First-principles data

c-C5H5(a) → c-[CCHCHCHCH](a) + H(a) on Ni(111) | r2SCAN+rVV10//rev-vdW-DF2 (remark: the same calculation in rev-vdW-DF2 missed its lab check) | activation energy (Ea) relative to the adsorbed reactant state 1.25 eV
elementary step SiCl2* + * → SiCl* + Cl* on Mo(110) | r2SCAN+rVV10//rev-vdW-DF2 (remark: the same calculation in rev-vdW-DF2 missed its lab check; further bonds break past the saddle) | activation energy (Ea) relative to the adsorbed reactant state 0.02 eV | transition-state energy referenced to the vapour-phase reactant -3.45 eV
reaction Al(Me-amd)(CH3)2* → Al(Me-amd)(CH3)* + CH3* on Rh(111), Me-amd: N,N'-dimethylacetamidinate | r2SCAN+rVV10//rev-vdW-DF2 (remark: the same calculation in rev-vdW-DF2 missed its lab check; the slab's lower magnetic state isn't used) | activation energy (Ea) relative to the adsorbed reactant state 0.30 eV | transition-state energy referenced to the vapour-phase reactant -2.72 eV
the reaction SiClN(C(CH3)(NCH3))(CH3)* → SiN(C(CH3)(NCH3))(CH3)* + Cl* on Si-terminated NiSi2(111) | r2SCAN+rVV10//rev-vdW-DF2 (remark: the same calculation in rev-vdW-DF2 missed its lab check) | activation energy (Ea) relative to the adsorbed reactant state 0.62 eV
decomposition CH3CO* → CH2CO* + H* over Si-terminated IrSi(011), indexed with b < a < c | optB88-vdW//rev-vdW-DF2 (remark: the same calculation in rev-vdW-DF2 missed its lab check) | activation energy (Ea) relative to the adsorbed reactant state 1.22 eV
reaction Al(C2H5)2(Cp)* → Al(C2H5)2* + (Cp)* on Al/Ir-terminated IrAl(110) | r2SCAN+rVV10//rev-vdW-DF2 (remark: the same calculation in rev-vdW-DF2 missed its lab check) | activation energy (Ea) relative to the adsorbed reactant state 1.04 eV | transition-state energy referenced to the vapour-phase reactant -2.85 eV
elementary step CH2CHCH2* + * → CH2CCH2* + H* on Ru(0001) | RPBE//rev-vdW-DF2 | activation energy (Ea) relative to the adsorbed reactant state 0.32 eV
the reaction Mo((CH3)3CNH2)((CH3)3CN)N* → Mo((CH3)3CN)N* + (CH3)3CNH2* on Mo/N-terminated β-Mo2N(001) | RPBE//rev-vdW-DF2 | activation energy (Ea) relative to the adsorbed reactant state 0.99 eV
reaction Ni(Cp)* → Ni(cyclo[CCHCHCHCH])* + H* on Al/Ni-terminated NiAl(110) precovered with 1.8 Ni(Cp) per nm², slab area 1.64 × 10⁻¹⁴ cm² per cell | rev-vdW-DF2 (remark: this method missed its lab check on clean surfaces' barriers) | activation energy (Ea) relative to the adsorbed reactant state 1.82 eV | reverse reaction barrier with respect to separately adsorbed products 0.97 eV
reaction Ir(cyclo[CCH2CH2CHCHCH2CH2CH])(Cp)* → Ir(Cp)* + cyclo[CCH2CH2CHCHCH2CH2CH]* on Ir(211) | RPBE//rev-vdW-DF2 (remark: the barrier may be far too high, as the path may not begin at the reactant's lowest pose) | activation energy (Ea) relative to the adsorbed reactant state 0.77 eV
SiCl3F(a) → SiCl3(a) + F(a) on the Si-terminated (111) face of CoSi2 | r2SCAN+rVV10//rev-vdW-DF2 (remark: the same calculation in rev-vdW-DF2 missed its lab check) | activation energy (Ea) relative to the adsorbed reactant state 1.35 eV | transition-state energy referenced to the vapour-phase reactant 0.94 eV
Ta(CH3)3* dissociation into Ta(CH3)2* + CH3* on the nitrogen-terminated (10-11) surface of ε-TaN | r2SCAN+rVV10//rev-vdW-DF2 (remark: the same calculation in rev-vdW-DF2 missed its lab check) | activation energy (Ea) relative to the adsorbed reactant state 0.16 eV
decomposition of chemisorbed or physisorbed CH2OH to surface-bound CHOH and H on N/Ti-terminated TiN(100) | RPBE//rev-vdW-DF2 | activation energy (Ea) relative to the adsorbed reactant state 1.85 eV
decomposition of adsorbed RhCl(CO)2 to adsorbed RhCl(CO) and adsorbed CO on Al/Rh-terminated RhAl(110) | optB88-vdW//rev-vdW-DF2 (remark: the same calculation in rev-vdW-DF2 missed its lab check; it probably has a faster way to split) | activation energy (Ea) relative to the adsorbed reactant state 0.18 eV | transition-state energy referenced to the vapour-phase reactant -3.11 eV
SiCl2CH3(a) → SiClCH3(a) + Cl(a) on the Si-terminated (10-12) face of NbSi2 | optB88-vdW//rev-vdW-DF2 (remark: the same calculation in rev-vdW-DF2 missed its lab check) | activation energy (Ea) relative to the adsorbed reactant state 0.26 eV
surface reaction cyclo[CH2CH2CH2CHCH]* → cyclo[CH2CH2CHCHCH]* + H* on a δ-Ni2Si(100) surface terminated by Ni (axes chosen so that b < a < c) | r2SCAN+rVV10//rev-vdW-DF2 (remark: the same calculation in rev-vdW-DF2 missed its lab check) | activation energy (Ea) relative to the adsorbed reactant state 0.84 eV | transition-state energy referenced to the vapour-phase reactant -0.94 eV
the reaction Ti(CH3CH(CH3)O)(CH3C(CH3)O)* → Ti(CH3CH(CH3)O)* + CH3C(CH3)O* on Si-terminated C54-TiSi2(111) | optB88-vdW//rev-vdW-DF2 (remark: the same calculation in rev-vdW-DF2 missed its lab check; the barrier may be too low, as DFT didn't follow the whole path) | activation energy (Ea) relative to the adsorbed reactant state 0.83 eV
elementary step SiBr2CH3(ad) → CH3(ad) + SiBr2(ad) on TiSi(210) terminated by Si atoms (axis order b < c < a) | RPBE//rev-vdW-DF2 | activation energy (Ea) relative to the adsorbed reactant state 1.38 eV
the reaction CH3CH2CH2CH2* → CH3CH2CH2CH* + H* on Si-terminated hexagonal MoSi2(10-11) | RPBE//rev-vdW-DF2 | activation energy (Ea) relative to the adsorbed reactant state 1.00 eV
the reaction CH3N* → CH3* + N* on Si-terminated ZrSi2(021) (axes c < a < b) | rev-vdW-DF2 (remark: this method missed its lab check) | activation energy (Ea) relative to the adsorbed reactant state 2.08 eV
the reaction CH2C(CH)CH2* → CH2C(C)CH2* + H* on Al-terminated θ-CuAl2(001) | rev-vdW-DF2 (remark: this method missed its lab check; the surface itself rearranges) | activation energy (Ea) relative to the adsorbed reactant state 1.67 eV
AlBrCl2(a) → AlCl2(a) + Br(a) on the Al-terminated (110) face of Al3Ta | rev-vdW-DF2 (remark: this method missed its lab check) | activation energy (Ea) relative to the adsorbed reactant state 0.48 eV | transition-state energy referenced to the vapour-phase reactant -1.88 eV
elementary step Al(C2H5)2Cl* → Al(C2H5)Cl* + C2H5* on Al-terminated γ-phase TiAl(110) | RPBE//rev-vdW-DF2 | activation energy (Ea) relative to the adsorbed reactant state 0.09 eV | transition-state energy referenced to the vapour-phase reactant -0.36 eV
elementary step CH3CH(CH3)NC(CH3)NC(CH3)CH3* + * → CH3CH(CH3)NC(CH3)NC(CH2)CH3* + H* on Cu(111) | rev-vdW-DF2 (remark: this method missed its lab check) | activation energy (Ea) relative to the adsorbed reactant state 0.62 eV | transition-state energy referenced to the vapour-phase reactant -0.40 eV
reaction Ti(N(CH3)2)(Cp)* → Ti(N(CH3)2)* + (Cp)* on Al-terminated Al3Ti(110) | r2SCAN+rVV10//rev-vdW-DF2 (remark: the same calculation in rev-vdW-DF2 missed its lab check; the program warned about an electronic state) | activation energy (Ea) relative to the adsorbed reactant state 2.38 eV
the reaction SiCl3I* → SiCl3* + I* on Si-terminated tetragonal WSi2(112) | r2SCAN+rVV10//rev-vdW-DF2 (remark: the same calculation in rev-vdW-DF2 missed its lab check) | activation energy (Ea) relative to the adsorbed reactant state 0.43 eV | transition-state energy referenced to the vapour-phase reactant -0.11 eV
the reaction AlBrI3* → AlI3* + Br* on Al/Sc-terminated Al3Sc(111) | r2SCAN+rVV10//rev-vdW-DF2 (remark: the same calculation in rev-vdW-DF2 missed its lab check; a lower path, on which other bonds change too, may exist) | activation energy (Ea) relative to the adsorbed reactant state 0.97 eV
the reaction chain-C6* → CCCC* + C2* on Si-terminated PtSi(011) (axes b < a < c), chain-C6: a chain of bare carbon atoms | r2SCAN+rVV10//rev-vdW-DF2 (remark: the same calculation in rev-vdW-DF2 missed its lab check) | activation energy (Ea) relative to the adsorbed reactant state 1.95 eV
reaction Ru(dmbd)(CO)2* → Ru(dmbd)(CO)* + CO* on Al-terminated RuAl(100), dmbd: 2,3-dimethylbutadiene | RPBE//rev-vdW-DF2 | activation energy (Ea) relative to the adsorbed reactant state 0.70 eV
the reaction Rh(Me-amd)(CO)* → Rh(Me-amd)* + CO* on Si-terminated MnP-type RhSi(011) (axes b < a < c), Me-amd: N,N'-dimethylacetamidinate | optB88-vdW//rev-vdW-DF2 (remark: the same calculation in rev-vdW-DF2 missed its lab check) | activation energy (Ea) relative to the adsorbed reactant state 1.19 eV
reaction Ni(acac)* → Ni(CH3C(O)CHC(CH2)O)* + H* on Ni/Si-terminated NiSi(010) (axes b < a < c), acac: acetylacetonate | RPBE//rev-vdW-DF2 | activation energy (Ea) relative to the adsorbed reactant state 0.73 eV